We ran DFT (r2SCAN) on Na2CaSbH (space group #123) (remark: doubtful) and found that its reciprocal of the direction-averaged inverse hole effective mass is 0.469 m₀. When MgHgS2 (space group P3m1) is calculated with DFT-PBEsol, the reciprocal of the direction-averaged inverse hole effective mass is 0.251 m₀, the modulus of rigidity (Hill average) is 16.29 GPa, the polycrystalline Young's modulus (Hill) is 44.71 GPa, the elastic stiffness coefficient c11 is 82.60 GPa and the elastic stiffness coefficient c12 is 51.23 GPa. When CaBi2ZrO6 (space group #146) is calculated with v2-sregTM (remark: doubtful), the reciprocal of the direction-averaged inverse hole effective mass is 3.109 m₀. When Sr3Ga3Ge2SbO14 (space group #150) is calculated with r2SCAN+D3(BJ), the reciprocal of the direction-averaged inverse hole effective mass is 5.235 m₀. When NaGaGeSeS3 (space group #1) is calculated with DFT-PBEsol, the reciprocal of the direction-averaged inverse hole effective mass is 0.835 m₀, the modulus of rigidity (Hill average) is 10.97 GPa, the polycrystalline Young's modulus (Hill) is 28.59 GPa, the highest Γ-point phonon frequency of the simulation cell is 386.8 cm-1, the ΔE_mix vs. I-4 NaGaGeS4 and I-4 NaGaGeSe4 is 0.022 meV per atom and the VRH Poisson's ratio is 0.302. We ran HLE17 on Ga5AlPAs5 (space group P3m1) and found that its reciprocal of the direction-averaged inverse hole effective mass is 0.165 m₀. We ran HLE16 on ordered Cd2Si0.5Ge0.5O4 (space group #216) and found that its reciprocal of the direction-averaged inverse hole effective mass is 1.666 m₀. When PbCu2SiSe2Te2 (space group #5) is calculated with DFT-PBEsol, the reciprocal of the direction-averaged inverse hole effective mass is 0.755 m₀. When H2ScBr5 (space group #1) is calculated with MGGAC (remark: doubtful), the reciprocal of the direction-averaged inverse hole effective mass is 2.404 m₀. We ran DFT-PBEsol on RbTlI2 (space group R3m) and found that its reciprocal of the direction-averaged inverse hole effective mass is 1.647 m₀, its modulus of rigidity (Hill average) is 5.45 GPa, its polycrystalline Young's modulus (Hill) is 14.47 GPa, its elastic stiffness coefficient c11 is 17.92 GPa and its elastic stiffness coefficient c12 is 10.57 GPa. When ordered LiZnAs0.5P0.5 (space group #8) is calculated with r2SCAN+D3(BJ)-ATM, the reciprocal of the direction-averaged inverse hole effective mass is 0.224 m₀ and the ΔE_mix vs. P63mc LiZnAs and P63mc LiZnP is 3.446 meV per atom. We ran SCAN on RaAgSF (space group #129) and found that its reciprocal of the direction-averaged inverse hole effective mass is 0.804 m₀. When K2GeF6 (space group Fm-3m) is calculated with GLLB-SC (remark: doubtful), the reciprocal of the direction-averaged inverse hole effective mass is 4.890 m₀. We ran DFT (r2SCAN) on SrSnF6 (space group #148) (remark: doubtful) and found that its reciprocal of the direction-averaged inverse hole effective mass is 6.617 m₀. We ran DFT (r2SCAN) on La4Lu2O9 (space group #164) and found that its reciprocal of the direction-averaged inverse hole effective mass is 2.008 m₀. When ordered Mg0.375Cd0.125Zn0.5S (space group #156) is calculated with PBEsol+D3, the reciprocal of the direction-averaged inverse hole effective mass is 0.610 m₀. We ran DFT-PBEsol on Tl2SBr3Cl3 (space group Fmm2) (remark: doubtful) and found that its reciprocal of the direction-averaged inverse hole effective mass is 0.949 m₀. We ran TASK on Na2SrSnS4 (space group #121) and found that its reciprocal of the direction-averaged inverse hole effective mass is 1.012 m₀. When Cs3At2IBr3Cl3 (space group #8) is calculated with TASK (remark: doubtful), the reciprocal of the direction-averaged inverse hole effective mass is 1.568 m₀. When CaThI6 (space group #12) is calculated with HSE06+D3(BJ), the reciprocal of the direction-averaged inverse hole effective mass is 1.128 m₀, the modulus of rigidity (Hill average) is 9.74 GPa, the polycrystalline Young's modulus (Hill) is 24.61 GPa and the VRH Poisson's ratio is 0.263. We ran DFT (r2SCAN) on BaScAgTe2Se (space group Cmcm) and found that its reciprocal of the direction-averaged inverse hole effective mass is 0.339 m₀, its highest Γ-point phonon frequency of the simulation cell is 214.8 cm-1 and its ΔE_mix vs. Cmcm BaScAgSe3 and Cmcm BaScAgTe3 is 0.745 meV per atom. We ran DFT-PBEsol on LiCuInAlTe3S (space group #1) and found that its reciprocal of the direction-averaged inverse hole effective mass is 0.334 m₀, its modulus of rigidity (Hill average) is 18.02 GPa, its polycrystalline Young's modulus (Hill) is 47.52 GPa, its highest Γ-point phonon frequency of the simulation cell is 402.7 cm-1, its ΔE_mix vs. I-4 LiCuInAlTe4 and I-4 LiCuInAlS4 is 16.55 meV per atom and its VRH Poisson's ratio is 0.318. We ran vdW-DF2 on ordered K0.25Na0.25Li0.5BeP (space group #12) and found that its reciprocal of the direction-averaged inverse hole effective mass is 0.476 m₀ and its ΔE_mix vs. P-3m1 NaLiBe2P2 and P-3m1 KLiBe2P2 is 11.42 meV per atom. When MgCd2Zn2Te5 (space group R3m) is calculated with DFT (r2SCAN), the reciprocal of the direction-averaged inverse hole effective mass is 0.299 m₀. We ran DFT (r2SCAN) on AuCoS2 (space group #194) and found that its reciprocal of the direction-averaged inverse hole effective mass is 0.869 m₀. When Y2InTaO7 (space group #40) is calculated with HLE17, the reciprocal of the direction-averaged inverse hole effective mass is 2.373 m₀. When KTlPb2Br6 (space group #146) is calculated with rev-vdW-DF2, the reciprocal of the direction-averaged inverse hole effective mass is 0.600 m₀, the modulus of rigidity (Hill average) is 3.35 GPa, the polycrystalline Young's modulus (Hill) is 9.44 GPa, the elastic stiffness coefficient c11 is 29.01 GPa and the elastic stiffness coefficient c12 is 21.19 GPa. We ran DFT (r2SCAN) on Ca2SnTe2Se (space group C2/m) and found that its reciprocal of the direction-averaged inverse hole effective mass is 0.328 m₀ and its ΔE_mix vs. P-3m1 Ca2SnTe3 and P-3m1 Ca2SnSe3 is 33.99 meV per atom. When NaCu2PSe2S2 (space group #42) is calculated with PBEsol+U, the reciprocal of the direction-averaged inverse hole effective mass is 0.670 m₀. We ran hybrid DFT (HSE06) on K3VS2Se2 (space group #35) (remark: doubtful) and found that its reciprocal of the direction-averaged inverse hole effective mass is 7.486 m₀. We ran DFT (r2SCAN) on Ca2AlGeP (space group #11) (remark: doubtful: the gap is so narrow that the bands may be inverted) and found that its reciprocal of the direction-averaged inverse hole effective mass is 0.247 m₀. We ran r2SCAN+D3(BJ) on As4S5 (space group P21) and found that its reciprocal of the direction-averaged inverse hole effective mass is 1.292 m₀.